Simulation summary

PBEsol predicts that Ta4VFe5 in P4/mmm has a near-Fermi-level density of states (DOS, window half-width ≈ 0.2 eV) of 0.880 states/eV per atom, a spin polarisation near the Fermi level of 67.00 %, an arithmetic mean of the Voigt and Reuss shear moduli of 70.70 GPa, a Young's modulus (Voigt–Reuss–Hill average) of 193.0 GPa, a stiffness matrix element C11 of 340.9 GPa and a stiffness matrix element C12 of 176.3 GPa.
r2SCAN predicts that CrN in P63/mmc (-3% uniaxial strain along [1-100]) has a near-Fermi-level density of states (DOS, window half-width ≈ 0.2 eV) of 0.653 states/eV per atom, a strain energy per atom of 13.84 meV atom⁻¹ and a σ (uniaxial, tension positive) of -18.30 GPa.
rev-vdW-DF2 gives HfSnS4 in C2/m ((100)-plane biaxial strain: -1.5%) a near-Fermi-level density of states (DOS, window half-width ≈ 0.2 eV) of 0.089 states/eV per atom, a strain energy per atom of 4.744 meV atom⁻¹ and a mean in-plane stress σ_∥ (positive = tensile) of -2.228 GPa.
PBEsol gives Mn3Ge in P6_3/mmc a near-Fermi-level density of states (DOS, window half-width ≈ 0.2 eV) of 1.262 states/eV per atom, a spin polarisation near the Fermi level of 51.67 % and a maximum local spin moment of 1.470 μB. In the lab, Mn3Ge (P63/mmc) shows an ordered moment of 2 μB (hexagonal, for Mn, neutron diffraction).
PBEsol+SOC predicts that Mn2IrCo2PtAl2 in P-4m2 has a near-Fermi-level density of states (DOS, window half-width ≈ 0.2 eV) of 0.353 states/eV per atom, a maximum local spin moment of 3.182 μB and a largest absolute orbital contribution to an atom's magnetic moment of 0.048 μB.
rSCAN predicts that Pd2In3 in P-3m1 ((0001)-plane biaxial strain: -1.2%) has a near-Fermi-level density of states (DOS, window half-width ≈ 0.2 eV) of 0.265 states/eV per atom.
HSE06 gives Ti2ZnGa in P4/mmm ((001)-plane biaxial strain: +3.6%) a near-Fermi-level density of states (DOS, window half-width ≈ 0.2 eV) of 0.494 states/eV per atom.
SOGGA gives TaV2 in Cmmm a near-Fermi-level density of states (DOS, window half-width ≈ 0.2 eV) of 1.590 states/eV per atom.
r2SCAN+SOC predicts that ordered Hf0.5Zr0.5N in P-6m2 has a near-Fermi-level density of states (DOS, window half-width ≈ 0.2 eV) of 0.259 states/eV per atom.
r2SCAN predicts that ordered PbSi0.25Ge0.75 in Pmm2 has a near-Fermi-level density of states (DOS, window half-width ≈ 0.2 eV) of 0.447 states/eV per atom.
mBEEF gives Ir5Pt in Cmmm a near-Fermi-level density of states (DOS, window half-width ≈ 0.2 eV) of 1.001 states/eV per atom.
OFR2 predicts that VRe7 in P4/mmm has a near-Fermi-level density of states (DOS, window half-width ≈ 0.2 eV) of 0.875 states/eV per atom.
SG4 gives AuAgF5 in P-1 a near-Fermi-level density of states (DOS, window half-width ≈ 0.2 eV) of 0.133 states/eV per atom.
HSE06 gives NbCu2Al in Fm-3m a near-Fermi-level density of states (DOS, window half-width ≈ 0.2 eV) of 0.450 states/eV per atom and a Fermi-surface average of v_F of 4.471 10⁵ m/s.
LDA gives Pt6InAl in P4/mmm a near-Fermi-level density of states (DOS, window half-width ≈ 0.2 eV) of 0.728 states/eV per atom.
optB88-vdW gives WCo4Ga3 in P4/mmm a near-Fermi-level density of states (DOS, window half-width ≈ 0.2 eV) of 0.610 states/eV per atom.
r2SCAN predicts that MoRu3Ni2 in Amm2 (under uniaxial strain of +2% in the [100] direction) has a near-Fermi-level density of states (DOS, window half-width ≈ 0.2 eV) of 1.023 states/eV per atom, a strain energy per atom of 6.662 meV atom⁻¹ and a σ (uniaxial, tension positive) of 8.197 GPa.
LDA predicts that C40 titanium disilicide in P6_222 ((10-10)-plane biaxial strain: -1%) has a near-Fermi-level density of states (DOS, window half-width ≈ 0.2 eV) of 0.393 states/eV per atom, a strain energy per atom of 3.709 meV atom⁻¹ and a mean in-plane stress σ_∥ (positive = tensile) of -4.436 GPa.
HSEsol gives Ti8Cr in I4/mmm a near-Fermi-level density of states (DOS, window half-width ≈ 0.2 eV) of 1.175 states/eV per atom.
HSE06 gives PdIn2 in I4/mcm (remark: doubtful) a near-Fermi-level density of states (DOS, window half-width ≈ 0.2 eV) of 0.324 states/eV per atom.
PBEsol predicts that CoRu in R-3m (at 9 GPa) has a near-Fermi-level density of states (DOS, window half-width ≈ 0.2 eV) of 1.319 states/eV per atom and a Fermi-surface average of v_F of 4.163 10⁵ m/s.
PBEsol gives USbS in I4/mmm a near-Fermi-level density of states (DOS, window half-width ≈ 0.2 eV) of 1.883 states/eV per atom, a spin polarisation near the Fermi level of 85.01 % and a maximum local spin moment of 2.091 μB.
OFR2 gives CuAl6 in I4/mmm ((001)-plane biaxial strain: -2.25%) a near-Fermi-level density of states (DOS, window half-width ≈ 0.2 eV) of 0.359 states/eV per atom.
r2SCAN+SOC predicts that Ag2Te3 in Immm has a near-Fermi-level density of states (DOS, window half-width ≈ 0.2 eV) of 0.274 states/eV per atom.
r2SCAN predicts that Zr2ScRh3 in Immm has a near-Fermi-level density of states (DOS, window half-width ≈ 0.2 eV) of 0.598 states/eV per atom.
LDA+SOC gives TaPd in P4/nmm ((001)-plane biaxial strain: +1.5%) a near-Fermi-level density of states (DOS, window half-width ≈ 0.2 eV) of 0.622 states/eV per atom and a Fermi-surface average of v_F of 4.068 10⁵ m/s.
HSE06 predicts that Mo2IrO6 in P-3m1 (remark: not the ground state) has a near-Fermi-level density of states (DOS, window half-width ≈ 0.2 eV) of 0.113 states/eV per atom, a spin polarisation near the Fermi level of 8.07 % and a maximum local spin moment of 1.438 μB.
HSE06 gives Ta2Ru4CoNi in P4/mmm (under uniaxial strain of -2% in the [001] direction) a near-Fermi-level density of states (DOS, window half-width ≈ 0.2 eV) of 0.609 states/eV per atom.
HSE06 predicts that BaAuSn in P-6m2 has a near-Fermi-level density of states (DOS, window half-width ≈ 0.2 eV) of 0.371 states/eV per atom and a Fermi-surface average of v_F of 6.122 10⁵ m/s.
PBEsol gives Mg5Zn in Amm2 (+3% biaxial strain in the (100) plane) a near-Fermi-level density of states (DOS, window half-width ≈ 0.2 eV) of 0.351 states/eV per atom, a strain energy per atom of 9.947 meV atom⁻¹ and a mean in-plane stress σ_∥ (positive = tensile) of 2.339 GPa.
LDA gives BaAlBr6 in Fm-3m (P = 1.5 GPa) a near-Fermi-level density of states (DOS, window half-width ≈ 0.2 eV) of 1.059 states/eV per atom.
LDA gives Zr2PdSi2 in Immm (+3% uniaxial strain along [010]) a near-Fermi-level density of states (DOS, window half-width ≈ 0.2 eV) of 0.637 states/eV per atom.